DFT results

## NbOClF in C2, gap: HSE06, wavelength: 459, thickness: 500
r²SCAN+rVV10 with independent particles and HSE06's gap results
abs. coeff. (459 nm): 0.35 per μm
photovoltaic efficiency limit for an absorber thickness of 500 nm: 11.3 %
electronic contribution to the relative permittivity at the independent-particle level: 4.60